Simulation summary

formula & space group & case & theory & remark & result \\
\hline
wurtzite AlN with zirconium substituted on 12.5% of cation sites and a compensating cation-vacancy concentration of 4.17% of cation sites & - & no applied stress, one quasirandom Al40Zr6N48 supercell, lowest-energy route found for polarity inversion of 48 f.u., path unconstrained & HSE06 on r2SCAN+rVV10 geometries & not checked against measurements & switching barrier 65.1 meV per formula unit \\
Pd5InSe & P4/mmm & r2SCAN-relaxed structure & GGA-PBEsol & - & mean Fermi velocity 4.57 ×10⁵ m/s \\
amorphous mixed oxide of indium, gallium and zinc in the atomic proportions 1:1:2 & - & O vacancy (charge +1; the missing O was bonded to 1 In, 1 Ga and 2 Zn; nearest metals Zn at 1.9 Å, Zn at 1.9 Å, In at 2.2 Å, Ga at 2.9 Å and Ga at 3.6 Å) & HSE & not checked against measurements; a learned potential made the glass; it may ionize in a larger cell & energy relative to the mean of the two neighbouring charge states (positive if this form is never stable) 0.48 eV \\
gas-phase reaction YCl3(NH3) → YCl3 + NH3 & - & - & a collision-limit estimate on ωB97M-V//PBE0-D3(BJ) & not checked against measurements & log10 of an upper bound on the high-pressure rate constant in s⁻¹ (200 °C) 1.2; log10 of an upper bound on the high-pressure rate constant in s⁻¹ (300 °C) 4.0; log10 of an upper bound on the high-pressure rate constant in s⁻¹ (400 °C) 5.9 \\
clean Si(001)-2×1 with a lateral cell of four dimers & - & reaction Ge2H6(g) → GeH3* + GeH3* (dissociative adsorption; the two halves go to facing atoms of two dimer rows) at whichever two nearby dimer atoms give the lowest path (bare Si and bare Si), slab model with a 1.18 nm² lateral cell & HSE06-D3(BJ)//r2SCAN+rVV10 & r2SCAN+rVV10 missed its lab check on barriers; a spin crossing wasn't calculated; a state with two lone dangling bonds may have a lower, spin-polarized form; its electronic state is in doubt & reverse barrier 2.04 eV \\
Co at the Σ5 (210)[001] symmetric tilt grain boundary in fcc Cu & - & on Cu sites, solute coverage 1.17 atoms/nm² & LDA + Landauer transport & the same calculation in r2SCAN missed its lab check on pure metals' clean boundaries; the solute hardly binds there; the solute's site lies off the boundary plane; the functionals differ widely on the added resistance; what a magnetic solute adds depends strongly on the functional; may not be converged & specific resistance of one spin channel alone (spin up) 0.306 fΩ m²; specific resistance of one spin channel alone (spin down) 0.744 fΩ m² \\
isolated system of one neutral chromium atom and one neutral germanium atom & - & lowest state identified, atoms colliding head-on, vs. initial relative kinetic energy & scalar-relativistic PBE0 & not checked against measurements & distance of closest approach (at 1 eV) 1.839 Å; distance of closest approach (at 3 eV) 1.707 Å; distance of closest approach (at 10 eV) 1.495 Å; distance of closest approach (at 30 eV) 1.264 Å; distance of closest approach (at 100 eV) 1.002 Å; distance of closest approach (at 300 eV) 0.763 Å \\
gas-phase dissociation InMe3(NH3) → InMe2(NH3) + CH3 & - & - & PBE0-D3(BJ)//ωB97X-D3(BJ) & not checked against measurements & bond dissociation energy at 0 K 2.72 eV \\
gaseous hexane & - & C atom (bonded to 2 H and 2 C; the lower in binding energy of 2 such; one of 2 alike), one molecule in free space & PBEsol ΔSCF on r2SCAN+rVV10 geometries & - & core-level C 1s binding energy (from the vacuum level, calibrated to one measured line) 290.33 eV; core-level C 1s binding-energy shift (relative to C bonded to 4 H in gaseous CH4) -0.51 eV \\
gaseous SiHBr⁺ & - & doublet, cation of: bromosilylene & ωB97X-D3(BJ) & - & Si-H distance 1.497 Å; Si-Br distance 2.100 Å; Br-Si-H angle 117 degrees \\
intermediate IM2 in the attack of HF on SiH2(GeH3)-GeH3 (a molecular model of SiGe) leading to Si–Ge cleavage in water & - & 3 further explicit waters, etchant at 1 mol/L, associative path; at this point: with the bond broken and a new group on the center & B3LYP-D4/C-PCM & - & Si-Ge distance (bond to the leaving group) 3.767 Å; Si-F distance (new bond) 1.657 Å; angle between the new bond and the bond to the leaving group 166 degrees \\
the gas-phase dissociative ionization e⁻ + SiH3(vinyl) → SiH2(vinyl)⁺ + H + 2 e⁻ & - & - & CCSD(T)//ωB97X-D3(BJ) & not checked against measurements & thermochemical threshold energy at 0 K 11.01 eV \\
low-density amorphous structure of InGaZnO4 at 5.24 grams per cubic centimetre & - & O atom (bonded to 2 Ga and 1 Zn; to 2 Ga and 2 Zn without the defect; 3.66 Å from the defect) at interstitial H (charge +1; as a hydroxyl; nearest metals Ga at 2.5 Å, Zn at 2.5 Å, Zn at 2.9 Å, In at 3.1 Å and In at 3.4 Å) & LAK on r2SCAN geometries & such values missed their lab check; a learned potential made the glass & quadrupole coupling C_Q of ¹⁷O 4.64 MHz \\
aqueous ligand substitution [VO2(OH)2]⁻ + HF → [VO2F(OH)]⁻ + H2O & - & - & r2SCAN-D4/SMD//B3LYP-D4 with no outer waters & not checked against measurements, and ωB97M-V/SMD's mean absolute error on binding constants is 8.1 log units & log10 of the equilibrium constant at 25 °C 8.3 \\
bond cleavage in MoOCl2* yielding MoCl2* and O* on the Mo/N-terminated (001) facet of β-phase Mo2N & - & - & harmonic transition-state theory on r2SCAN+rVV10//rev-vdW-DF2 & the same calculation in rev-vdW-DF2 missed its lab check on barriers & log10 of the forward rate constant in s⁻¹ (200 °C) 1.7; log10 of the forward rate constant in s⁻¹ (300 °C) 3.7; log10 of the forward rate constant in s⁻¹ (400 °C) 5.1; log10 of the backward rate constant in s⁻¹ (300 °C, per site at unit coverages) 7.6 \\
Ni substituting for Al at the Σ5 (210)[001] symmetric tilt grain boundary in CsCl-type NiAl & - & one antisite atom per 0.73 nm² & GGA-PBEsol & not checked against measurements & Rice-Wang change in the work of separation per antisite atom (negative if embrittling) (antisite atom left where the cleavage finds it) 0.73 eV \\
an O vacancy in a stack of amorphous HfO2 between W(110) electrodes with 6.2 more O per nm² & - & 9.6 Å from the electrode's outer plane at interface 1, in the amorphous HfO2, at a site bonded to 3 Hf, 8.8×10¹³ per cm² & LAK & one site in one model; only metastable here; unstable Bader basins & number of Bader electrons that the electrode gains from the defect 0.01 \\
Cu-doped Σ7 (321)[-111] symmetric tilt grain boundary in bcc Mo & - & A = 0.93 nm² per solute & GGA-PBEsol & only its sign in r2SCAN was checked against measurements & Rice-Wang change in the work of separation per solute atom (negative if embrittling) (solute at its most stable site on either fracture surface) -0.31 eV \\
Si dangling bond back-bonded to one Ge, one O and one Si near the interface of HfO2/SiO2 on Si0.75Ge0.25(001) pseudomorphically strained to Si & - & 0.6 Å into the Si0.75Ge0.25 from interface 1, the upper (001) face of Si0.75Ge0.25 against SiO2, total charge 0, reaction: Si-H → H in one of that atom's back bonds & r²SCAN & one path at one site in one model; the same calculation in HSE06 missed its lab check & forward barrier 2.13 eV \\
ALD surface step Rh(CH3NC(CH3)NCH2)* → Rh* + CH3NC(CH3)NCH2* on the Al/Rh-terminated RhAl(110) slab & - & - & rev-vdW-DF2 & this method missed its lab check; an earlier saddle may be higher & activation barrier from the adsorbed reactant 0.34 eV \\
loss of one I ligand from Al(CH3CH(CH2)CH3)I2* to form Al(CH3CH(CH2)CH3)I* and I* on Al3Ti(110) with Al termination & - & - & harmonic transition-state theory on rev-vdW-DF2 & this method missed its lab check on barriers & log10 of the backward rate constant in s⁻¹ (300 °C, per site at unit coverages) 11.8; log10 of the reaction probability per collision from the gas (300 °C) 0.0 \\
amorphous HfO2 with 6.7 OH per nm² & - & reaction O-H* + RuCpEt(CO)2 → O-Ru(C5H5)(CO)2* + C2H6 (RuCpEt(CO)2 = dicarbonyl(cyclopentadienyl)(ethyl)ruthenium), 1.19 nm² cell & r2SCAN+rVV10 & one patch of a glass that a learned potential made & length of the new Ru-O bond in the product 2.10 Å \\
amorphous SiO2 with 4.1 OH groups/nm² & - & C atom (in C7H6O; bonded to 3 C) of reacted benzaldehyde (inserted into a surface Si-O bond), at a coverage of 0.69/nm² & r2SCAN ΔSCF on r2SCAN+rVV10 geometries & its lab check passed, but had no case like this; one small patch, and a learned potential made the glass; the surface is metastable, as it has a lower form; other products may be lower & core-level C 1s binding energy (from the vacuum level of the adsorbate-free surface, calibrated to one measured line) 290.26 eV \\
appearance of Br⁺ from gaseous GaClBr2 under electron impact (co-products: GaClBr + 2 e⁻) & - & - & B2GP-PLYP-D3(BJ)//ωB97X-D3(BJ) & not checked against measurements & thermochemical threshold energy at 0 K 15.19 eV \\